First-principles data

We ran r²SCAN molecular dynamics on the recoil ejection of F from the surface of (100) face of silicon, 2×1 reconstructed and covered with one hydrogen per dimer atom, after gaining 0.8 HF units per square nanometer (F recoil perpendicular to and away from the surface, outermost site, 1 F–Si surface bond, cell area 1.18 nm², 0 K) (remark: this method missed its lab check on differences between elements' cohesive energies) and found that its threshold recoil energy E_th is 7.21 eV and its ratio of the threshold recoil energy T_th to the fixed-atom removal energy E_rem is 1.21.